We ran DFT (LDA) on TaW₂MoS₈ (tantalum tungsten molybdenum sulfide) (#25) (shear strain of +6.75% between the [100] and [001] directions) and found that its electronic density of states near the Fermi level (within about 0.4 eV) is 0.220 states/eV per atom.
We ran r2SCAN+rVV10 on SbB₅P₆ (#38) and found that its electronic density of states near the Fermi level (within about 0.4 eV) is 0.270 states/eV per atom.
When Nb₄Ti₄Si₅Ge₃ (#6) (-0.75% uniaxial strain parallel to [100]) is calculated with revTPSS, the electronic density of states near the Fermi level (within about 0.4 eV) is 0.533 states/eV per atom.
We ran DFT-PBE on Pt₂Ge (platinum germanide) (#62) (using the Co₂Ge cell parameters) and found that its electronic density of states near the Fermi level (within about 0.4 eV) is 0.295 states/eV per atom.
We ran RPBE on Tl₂Ag₂AsCl (#31) and found that its electronic density of states near the Fermi level (within about 0.4 eV) is 0.121 states/eV per atom.
When Ba₃RhNbO₇ (barium rhodium niobium oxide) (#107) is calculated with DFT (r2SCAN) (remark: doubtful), the electronic density of states near the Fermi level (within about 0.4 eV) is 0.159 states/eV per atom.
When Si₅GeP₈ (#6) is calculated with DFT-PBE, the electronic density of states near the Fermi level (within about 0.4 eV) is 0.132 states/eV per atom.
We ran DFT (r2SCAN) on Ti₂SeTe₃ (#11) and found that its electronic density of states near the Fermi level (within about 0.4 eV) is 0.425 states/eV per atom.
We ran vdW-DF-cx on Sn₄S₃Te₅ (#6) and found that its electronic density of states near the Fermi level (within about 0.4 eV) is 0.333 states/eV per atom.
When Li2Ge5 (P4/mbm) is calculated with AM05 (remark: doubtful: the k-mesh, or the interpolation on it, may be too coarse), the electronic density of states near the Fermi level (within about 0.4 eV) is 0.280 states/eV per atom.
We ran DFT-PBE on Ta₉Co₂S₆ (tantalum cobalt sulfide) (#189) (+1.5% (0001) biaxial strain, out-of-plane dimension fixed) and found that its electronic density of states near the Fermi level (within about 0.4 eV) is 0.515 states/eV per atom, its strain energy per atom is 6.402 meV/atom and its average in-plane stress (tensile positive) is 3.841 GPa.
When Ti2Ta3Nb3C4 (P3m1) (-1.5% uniaxial strain along [0001], other dimensions held) is calculated with DFT-PBEsol, the electronic density of states near the Fermi level (within about 0.4 eV) is 0.574 states/eV per atom, the strain energy per atom is 3.981 meV/atom and the uniaxial stress (+ tensile, − compressive) is -6.586 GPa.
We ran DFT-PBE on Mo3NbS8 (P-6m2) (remark: doubtful) and found that its electronic density of states near the Fermi level (within about 0.4 eV) is 0.187 states/eV per atom.
When Sb₄P₃I₃ (#6) (under 3 GPa pressure) is calculated with DFT-PBEsol, the electronic density of states near the Fermi level (within about 0.4 eV) is 0.257 states/eV per atom.
We ran PBE+D3(BJ) on TaMo₃S₈ (tantalum molybdenum sulfide) (#187) (+3% biaxial strain parallel to (0001)) and found that its electronic density of states near the Fermi level (within about 0.4 eV) is 0.182 states/eV per atom, its strain energy per atom is 25.49 meV/atom and its average in-plane stress (tensile positive) is 7.522 GPa.
We ran DFT (LDA) on the Ag-Cu-Al compound Ag₂CuAl (#10) and found that its electronic density of states near the Fermi level (within about 0.4 eV) is 0.252 states/eV per atom.
We ran PW91 on Ag2Cu7Sn2Bi (P3m1) and found that its electronic density of states near the Fermi level (within about 0.4 eV) is 0.248 states/eV per atom.
We ran DFT (LDA) on NbWMo2S8 (Cm) (remark: doubtful) and found that its electronic density of states near the Fermi level (within about 0.4 eV) is 0.241 states/eV per atom.
We ran DFT-PBEsol on the W-Mo-Al compound WMoAl₁₀ (#149) and found that its electronic density of states near the Fermi level (within about 0.4 eV) is 0.194 states/eV per atom.
When NbW₃Se₈ (niobium tungsten selenide) (#25) is calculated with r2SCAN+D3(BJ), the electronic density of states near the Fermi level (within about 0.4 eV) is 0.236 states/eV per atom.
We ran DFT (r2SCAN) on Au₃Cu₅Sb₈ (gold copper antimonide) (#164) (-2% biaxial strain parallel to (0001)) and found that its electronic density of states near the Fermi level (within about 0.4 eV) is 0.415 states/eV per atom, its strain energy per atom is 7.400 meV/atom and its average in-plane stress (tensile positive) is -2.869 GPa.
When the Co-Pt-Ni compound CoPt₃Ni₂ (#10) is calculated with DFT-PBEsol, the electronic density of states near the Fermi level (within about 0.4 eV) is 1.326 states/eV per atom, the spin polarization near the Fermi level is -38.92 % and the largest atomic spin magnetic moment is 1.892 Bohr magnetons.
We ran DFT (LDA) on iron (Fe) (#139) and found that its electronic density of states near the Fermi level (within about 0.4 eV) is 1.443 states/eV per atom and its largest atomic spin magnetic moment is 1.257 Bohr magnetons. Experimentally, Fe (γ, Fm-3m) has an ordered moment of 0.7 μB (for Fe, neutron diffraction).
We ran DFT-PBEsol on Co6TiSiGe5 (P6mm) (+1.5% uniaxial strain along [0001]) and found that its electronic density of states near the Fermi level (within about 0.4 eV) is 0.800 states/eV per atom, its spin polarization near the Fermi level is -0.66 %, its largest atomic spin magnetic moment is 0.246 Bohr magnetons, its strain energy per atom is 2.867 meV/atom and its uniaxial stress (+ tensile, − compressive) is 5.184 GPa.
We ran LAK on Pb₃Si₃C₄Ge₂ (#156) (under 20 GPa pressure) and found that its electronic density of states near the Fermi level (within about 0.4 eV) is 0.147 states/eV per atom.
When the Mn-Co-Pd compound MnCoPd₂ (#47) is calculated with DFT (LDA), the electronic density of states near the Fermi level (within about 0.4 eV) is 1.153 states/eV per atom and the largest atomic spin magnetic moment is 3.460 Bohr magnetons.
When PbSi₃C₃Sn (#156) (+3% uniaxial strain parallel to [112̄0]) is calculated with rev-vdW-DF2 (remark: doubtful: the cells may differ in a second way, such as a distortion that only some of them made, so their differences needn't come from the stated change), the electronic density of states near the Fermi level (within about 0.4 eV) is 0.207 states/eV per atom and the strain energy per atom is 7.747 meV/atom.
We ran DFT-PBE on HfIr₃Rh₃As₄ (hafnium iridium rhodium arsenide) (#38) (-1% biaxial strain parallel to (100)) and found that its electronic density of states near the Fermi level (within about 0.4 eV) is 0.513 states/eV per atom, its strain energy per atom is 2.056 meV/atom and its average in-plane stress (tensile positive) is -2.050 GPa.
We ran DFT-PBE on CrTaN2 (P4/mmm) (spins alternating (100) planes) and found that its electronic density of states near the Fermi level (within about 0.4 eV) is 0.551 states/eV per atom, its largest atomic spin magnetic moment is 2.337 Bohr magnetons and its energy difference ΔE relative to the ferromagnetically initialised solution is 106.6 meV per Cr atom.
We ran DFT-PBEsol on Rh₅PtB₆ (rhodium platinum boride) (#155) and found that its electronic density of states near the Fermi level (within about 0.4 eV) is 0.235 states/eV per atom.
We ran DFT (r2SCAN) on PbSi₅Ge₄C₂ (#8) (+0.5% biaxial strain parallel to (001)) and found that its electronic density of states near the Fermi level (within about 0.4 eV) is 0.088 states/eV per atom, its strain energy per atom is 0.572 meV/atom and its average in-plane stress (tensile positive) is 1.041 GPa.
When TiTa3Co8 (P-4m2) is calculated with DFT-PBE (remark: doubtful: the run may have ended in a false, metastable or unconverged electronic or spin state), the electronic density of states near the Fermi level (within about 0.4 eV) is 1.414 states/eV per atom and the largest atomic spin magnetic moment is 0.000 Bohr magnetons.